Computed values

crystal; symmetry; theory; a-axis length [Å]; c-axis lattice parameter [Å]
Mg2CdZnO4; P-4m2; r²SCAN; 3.307; 9.372